DFT results

## amorphous In-Ga-Zn-O (In:Ga:Zn = 5:1:3), In atom (with a share of the trapped electrons; neighbours O at 2.20, 2.21, 2.23 and 2.23 Å; nearest metal In at 2.99 Å; 1.8 Å from the defect) at an O vacancy (charge 0; the missing O was bonded to 4 In; nearest metals In at 1.8 Å, In at 2.2 Å, In at 2.3 Å, In at 2.5 Å and In at 3.7 Å)
DFT-r2SCAN results
remark: such values missed their lab check, which had only other elements; a learned potential made the glass
C_Q (e²qQ/h) of ¹¹⁵In: -133 MHz
asymmetry parameter of the nuclear quadrupole interaction: 0.63

## low-density a-InGaZnO4 model with ρ = 4.75 g·cm⁻³, In atom (bonded to 5 O at 1.97 to 2.47 Å), defect-free, quenched sample 1
r2SCAN with semicore states results
remark: such values missed their lab check, which had only other elements; a learned potential made the glass
C_Q (e²qQ/h) of ¹¹⁵In: -400 MHz

## amorphous In-Ga-Zn oxide (In:Ga:Zn = 10:1:1), In atom (bonded to 6 O; 2.61 Å from the defect) at interstitial H (charge -1; as a hydroxyl; nearest metals Zn at 2.5 Å, In at 2.6 Å, In at 2.6 Å, In at 3.0 Å and In at 3.3 Å)
HSE06 on r2SCAN geometries results
remark: such values missed their lab check, which had only other elements; a learned potential made the glass; it may ionize in a larger cell; metals trap two of the electrons, and in HSE06 such forms are almost never as stable as charge +1
C_Q (e²qQ/h) of ¹¹⁵In: -157 MHz

## a-In2O3, In atom (bonded to 5 O; 3.45 Å from the defect) at interstitial H (charge -1; as H on metal; nearest metals In at 1.8 Å, In at 1.9 Å, In at 2.8 Å, In at 2.9 Å and In at 3.5 Å)
DFT-r2SCAN results
remark: such values missed their lab check, which had only other elements; a learned potential made the glass; usually not the lowest form at this charge
C_Q (e²qQ/h) of ¹¹⁵In: -134 MHz
asymmetry parameter of the nuclear quadrupole interaction: 0.23

## amorphous In-Ga-Zn oxide (In:Ga:Zn = 3:1:2), In atom (neighbours O at 2.08, 2.16, 2.16 and 2.29 Å; H at 1.79 Å; nearest metal In at 2.99 Å; 1.79 Å from the defect) at interstitial H (charge -1; as H on metal; nearest metals In at 1.8 Å, In at 2.1 Å, Zn at 2.6 Å, Ga at 3.1 Å and In at 3.2 Å)
HSE06 on r2SCAN geometries results
remark: such values missed their lab check, which had only other elements; a learned potential made the glass; usually not the lowest form at this charge
C_Q (e²qQ/h) of ¹¹⁵In: -211 MHz
asymmetry parameter of the nuclear quadrupole interaction: 0.57

## amorphous In-Ga-Zn-O (In:Ga:Zn = 2:1:1), In atom (bonded to 6 O at 2.10 to 2.44 Å), defect-free, quenched sample 4
HSE06 on r2SCAN geometries results
remark: such values missed their lab check, which had only other elements; a learned potential made the glass
C_Q (e²qQ/h) of ¹¹⁵In: -187 MHz

## amorphous In-Ga-Zn oxide (In:Ga:Zn = 2:2:1), In atom (bonded to 4 O; 2.52 Å from the defect) at interstitial H (charge -1; as H on metal; nearest metals Ga at 1.6 Å, In at 2.5 Å, Zn at 3.3 Å, Zn at 3.3 Å and In at 3.3 Å)
LAK on r2SCAN geometries results
remark: such values missed their lab check, which had only other elements; a learned potential made the glass; usually not the lowest form at this charge; the sign means little, as η is near 1
C_Q (e²qQ/h) of ¹¹⁵In: -231 MHz

## amorphous In-Ga oxide (In:Ga = 3:1), In atom (bonded to 5 O at 2.08 to 2.20 Å), defect-free, quenched sample 3
LAK on r2SCAN geometries results
remark: such values missed their lab check, which had only other elements; a learned potential made the glass
C_Q (e²qQ/h) of ¹¹⁵In: -181 MHz

## amorphous In-Ga-Zn-O (In:Ga:Zn = 1:1:4), In atom (bonded to 5 O; 3.67 Å from the defect) at interstitial H (charge -1; as H on metal; nearest metals Zn at 1.7 Å, In at 1.8 Å, Zn at 2.6 Å, Ga at 3.2 Å and Zn at 3.2 Å)
DFT-r2SCAN results
remark: such values missed their lab check, which had only other elements; a learned potential made the glass; usually not the lowest form at this charge
C_Q (e²qQ/h) of ¹¹⁵In: -273 MHz
asymmetry parameter of the nuclear quadrupole interaction: 0.66

## amorphous In-Ga-Zn-O (In:Ga:Zn = 4:2:3), In atom (bonded to 6 O; 3.71 Å from the defect) at an O vacancy holding one H (charge +1; as H on metal; the missing O was bonded to 2 In and 1 Ga; nearest metals Ga at 1.7 Å, In at 2.2 Å, In at 2.3 Å, Zn at 2.7 Å and Zn at 3.5 Å)
LAK on r2SCAN geometries results
remark: such values missed their lab check, which had only other elements; a learned potential made the glass
C_Q (e²qQ/h) of ¹¹⁵In: -158 MHz

## a-InGaO (In:Ga = 1:1), In atom (bonded to 6 O; 2.82 Å from the defect) at interstitial H (charge -1; as a hydroxyl; nearest metals In at 2.6 Å, In at 2.7 Å, Ga at 2.8 Å, In at 2.8 Å and In at 3.0 Å)
HSE06 on r2SCAN geometries results
remark: such values missed their lab check, which had only other elements; a learned potential made the glass; the structure isn't a minimum in HSE06; metals trap two of the electrons, and in HSE06 such forms are almost never as stable as charge +1; includes a lasting rearrangement of the glass
C_Q (e²qQ/h) of ¹¹⁵In: -166 MHz